Calculated properties

interstitial Cu near the interface of amorphous Al2O3 on amorphous InGaZnO4, 1.2 Å into the amorphous InGaZnO4 from interface 1, bonded to 4 O at charge +3, bonded to 3 O at charge +1 by r2SCAN (remark: one site in one model; shallow levels aren't counted) → thermodynamically stable charge state with EF at the valence band maximum of amorphous InGaZnO₄ 2 e, most stable charge state when EF lies at the CBM of a-InGaZnO₄ 1 e
interstitial B at the tetragonal MoSi₂(110)/Ti-terminated TiN(111) interface, ground-state interstitial site, one solute per 0.71 nm² of interface, 4:9 surface-cell match, rotation angle 0.1°, TiN under 0.9% and 0.6% in-plane strain by r2SCAN (remark: not checked against measurements; an idealized interface, with no sites tried inside the TiN) → solute segregation energy from a bulk interstitial position in MoSi₂ (negative for binding) -1.53 eV
Hf₀.₅Zr₀.₅O₂:Tb (Pca2₁, 12.5% cation-site substitution, 3.12% of O sites vacant for charge balance), no applied stress, one quasirandom Hf₁₄Zr₁₄Tb₄O₆₂ supercell, lowest-energy route found for polarity inversion of 32 f.u., path unconstrained by HSE06 on r2SCAN+rVV10 geometries (remark: 4f levels left out) → calculated E_gap (at the transition state) 4.96 eV
Mo3Si in Pm-3n, Au migration by the vacancy mechanism, on Mo's site, paired with a vacancy of Mo by optB86b-vdW on r2SCAN geometries (remark: not checked against measurements) → Eb(solute–vacancy), with Eb > 0 for attraction 1.72 eV
ZnF₂(110) carrying one additional ZnF₂ formula unit, reaction Zn(OCH3)* + F* → ZnF(OCH3)(g) at the added Zn atom (originally bonded to 5 F), 1.65 nm² supercell by RPBE//r2SCAN+rVV10 (remark: not checked against measurements) → etch product desorption energy 0.77 eV
cluster of 6 Mg atoms on Ta(110), most stable configuration found, no reaction with the surface by r2SCAN+rVV10 (remark: this method missed its lab check; a larger cell may hold a lower, longer shape) → cluster binding energy per atom vs. separated adatoms on the surface (positive = bound) -0.04 eV, detachment energy of one atom to an isolated adatom -0.03 eV, formation energy per metal atom (reference: bulk metal) -0.51 eV, cluster binding energy per atom with respect to atoms in vacuum (> 0 if bound) 2.32 eV, ΔE of fission into supported clusters of size 4 and 2 0.03 eV, ΔE of fission into supported clusters of size 3 and 3 0.08 eV
protolytic equilibrium [Zr(C₄H₃O₆)(OH)(H₂O)₄] ⇌ H⁺ + [Zr(C₄H₃O₆)(OH)₂(H₂O)₂]⁻ + H₂O in aqueous medium, ligand, in any protonation state: L-tartrate by PBE0-D3(BJ)/SMD//B3LYP-D4 with 12 explicit outer waters (remark: the same calculation in ωB97M-V/SMD missed its lab check; the method's mean absolute error on like measurements is 2.2 log units) → pKa value at 25 °C 1.3
Ti(CH3)Cl3 adsorbed on Al-terminated γ-TiAl(110) precovered with 17.5 Al per nm², supercell area of 1.37 nm² by rev-vdW-DF2 → adsorbate net charge from Bader charge analysis -0.26 e, change in work function due to adsorption -0.15 eV, top harmonic vibrational frequency of the adsorbed species 3021 cm⁻¹
HCOOH(a) → CHOH(a) + O(a) on the Mo(321) surface with a preadsorbed iodine density of 5.4 atoms/nm², supercell area of 1.11 nm² by harmonic transition-state theory on r2SCAN+rVV10//rev-vdW-DF2 (remark: the same calculation in rev-vdW-DF2 missed its lab check on clean surfaces' barriers; the layer rearranges into a higher form than its reference, and a lower one may exist; any barrier to entering the layer is left out) → log10 of the reactive sticking coefficient at 300 °C, neglecting site blocking by the layer -0.4
regular O atom near the interface of SiO2 on Si0.5Ge0.5(001) strained to Si, 0.3 Å into the Si0.5Ge0.5 from interface 1, total charge +1, reaction: H in a bond of the channel → H on the interface's O by r2SCAN (remark: one path at one site in one model; more than one step, with one saddle converged; not checked against measurements) → forward reaction barrier 1.71 eV, reverse activation energy 1.41 eV
Nb-doped cubic SrTiO₃ (Pm-3m) with 12.5% of the Ti sites substituted (2.1×10²¹ cm⁻³), periodically repeated neutral dopants, lattice constants fixed at the undoped r2SCAN values, no SOC by r2SCAN (remark: not checked against measurements; forms that distort the whole host were lower) → ΔEV on doping (host-core aligned) -0.165 eV, valence-band-edge spectral weight after doping 100 %, Nb character at the top of the valence band 0.0 %, shift of the conduction band minimum on doping, referenced to the host atomic cores -0.020 eV, spectral weight retained by the conduction band edge 88 %, projection of the CBM state onto Nb 18 %
4H-SiC in P6₃mc, substitutional arsenic impurity at the silicon site neighboring a substitutional sulfur impurity at the carbon site (AsSi–SC), 4H polytype, charge +1, on the Si site with 4 C at 1.89 to 1.90 Å and the C site with 4 Si at 1.88 to 1.90 Å, atom: As with 3 C at 1.92 Å, 3 Si at 2.51 to 2.52 Å and 1 S at 2.67 Å, part of the defect by HSE06 ΔSCF on r2SCAN geometries (remark: such values missed their lab check) → ΔEB(As 3d) relative to As_Si (q = +1) -1.59 eV
a-In–Ga–Zn–O with cation ratio In:Ga:Zn = 5:1:6, In atom (bonded to 5 O; 3.78 Å from the defect) at an O vacancy holding one H (charge -1; as H on metal; the missing O was bonded to 2 In and 2 Zn; nearest metals Zn at 2.0 Å, In at 2.0 Å, Zn at 2.2 Å, In at 2.4 Å and Zn at 3.1 Å) by r2SCAN (remark: not checked against measurements; a learned potential made the glass; it may ionize in a larger cell; metals trap two of the electrons, and in HSE06 such forms are almost never as stable as charge +1; without the cell's charged background, about 0.2 eV higher per unit of positive charge; with the core hole its sign may differ) → initial-state In 1s core-level binding energy shift relative to the In average in the defect-free film -0.29 eV, initial-state In 1s core-level shift (CLS) from the same atom's binding energy in the pristine structure 0.02 eV
HCO adsorbed on Rh(211) precovered with 1.7 acac per nm², 1.78 nm² cell, acac: acetylacetonate by optB88-vdW//rev-vdW-DF2 (remark: the same calculation in rev-vdW-DF2 missed its lab check on clean surfaces) → formation energy referenced to gas-phase CH₄, H₂O and H₂ 0.91 eV
AlN, substitutional carbon impurity at the nitrogen site neighboring a substitutional zirconium impurity at the aluminum site (CN–ZrAl), charge +1, spin 1/2, about C3v symmetry, nucleus: Al with 3 N at 1.87 to 1.89 Å and 1 C at 1.97 Å, 1.97 Å from the atom with the most spin, mean of 3 alike by HSE06 (remark: the isotropic part lacks core polarization) → smallest-magnitude principal component of A(²⁷Al) -19.5 MHz, intermediate-magnitude principal component of A(²⁷Al) -24.4 MHz, largest-magnitude principal component of A(²⁷Al) -25.4 MHz
polar orthorhombic (Pca21) HfO₂ with Mg on 6.25% of the cation sites and Mo on 6.25% of the cation sites, no applied stress, random alloy modelled by one Hf₂₈Mg₂Mo₂O₆₄ SQS, single-domain, axis convention: 1 the longest axis, 3 parallel to P on the fluorite-referenced branch by HSE06 (remark: not checked against measurements) → piezoelectric stress constant e33 -1.73 C m⁻², piezoelectric stress constant e31 -3.24 C m⁻², piezoelectric stress constant e32 -1.85 C m⁻², piezoelectric stress constant e15 -0.52 C m⁻², piezoelectric stress constant e24 0.53 C m⁻²
amorphous Ga-Zn-O with Ga:Zn = 2:1, O atom (bonded to 3 Ga; 3.98 Å from the defect) at an O vacancy (charge 0; the missing O was bonded to 3 Ga; nearest metals Ga at 1.4 Å, Ga at 1.5 Å, Ga at 2.8 Å, Ga at 3.4 Å and Ga at 3.6 Å) by HSE06 on r2SCAN geometries (remark: such values missed their lab check; a learned potential made the glass; includes a lasting rearrangement of the glass) → ¹⁷O quadrupolar coupling constant C_Q 5.66 MHz
anatase TiO2 with 1 In for Ti and 1 Cl for O in 16 formula units, lowest arrangement found, stress-free, space group Pm, the ideal anatase cell's axes a ≤ b by PBEsol on r2SCAN+rVV10 geometries (remark: not checked against measurements) → avg. Ti Born effective charge (BEC, aa component) 6.45 e, mean Born effective charge Z*bb of Ti 6.04 e, mean Born effective charge Z*cc of Ti 5.60 e, avg. In Born effective charge (BEC, aa component) 3.91 e, mean Born effective charge Z*bb of In 3.93 e, mean Born effective charge Z*cc of In 3.80 e
freestanding 1L h-BN, one impact of a neutral 25 eV Ne atom, incident along the normal, on a line that passes 0.71 Å from B at the top and 0.73 Å from N at the top, slab at 0 K, at the moment of the greatest force on the projectile by r2SCAN molecular dynamics (remark: one trajectory, not a mean) → total force on the impinging particle 35.0 eV/Å, separation between the projectile and its nearest B neighbour 1.26 angstrom, depth of the incident particle beneath the highest host atom (negative when above) -0.98 angstrom, kinetic energy E_kin of the bombarding particle 7.95 eV
single Co adatom at a close-packed step of fcc Co(100) by transition-state theory on r2SCAN+rVV10 with RPBE's prefactor (remark: this method missed its lab check on barriers) → intralayer hop rate per path on the terrace, 25 °C 67 s⁻¹, intralayer hop rate per path on the terrace, 100 °C 9500 s⁻¹, intralayer hop rate per path on the terrace, 250 °C 2.7e+06 s⁻¹, intralayer hop rate per path on the terrace, 400 °C 6.2e+07 s⁻¹
the gas-phase protolysis AlH(CH3)2 + PH3 → Al(CH3)2(PH2) + H2 by CCSD(T)//ωB97X-D3(BJ) (remark: the same calculation in ωB97M-V missed its lab check on activation energies) → enthalpy of activation at 298 K (singlet pathway, from separated reactants) 67.5 kJ/mol
V2N in P-31m, interstitial B, most stable site, B next to 6 V and 1 N, host N displaced off the lattice sites, B taken from α-rhombohedral B by r2SCAN (remark: not checked against measurements; the lowest interstitial has a host atom off its site, which may take a high barrier to reach; in the undisturbed crystal it would dissolve less, bind to vacancies more strongly and perhaps move faster) → energy of solution ΔE_sol (ZPE not included) 0.63 eV
monoclinic HfO₂ in P2₁/c, substitutional barium impurity at the hafnium site neighboring the hydrogen interstitial (Ba(Hf)–Hᵢ), total magnetic moment 0 μB for q = +1 and 1 μB for q = 0 by HISS (remark: a lower electronic state was found; one charge is never the lowest (negative U); the carrier changes its orbital on the way; from an extrapolated curve; such barriers missed their lab check, and real ones can be far lower) → ΔEb for electron capture, q = +1 (classical, from potential energy curves along the configuration coordinate) 0.00 eV
antipolar orthorhombic Pbca HfO₂ with a scandium cation fraction of 6.25% and a compensating oxygen-vacancy concentration of 1.56% of O sites, epitaxially strained to the (111) plane of the polar phase at -3% biaxial strain, in its own lowest-energy orientation, single Hf₃₀Sc₂O₆₃ SQS by r2SCAN+rVV10 → cell volume divided by the number of cation sites 31.91 Å^3, (σxx + σyy)/2 with z along the plane normal, tensile positive -12.3 GPa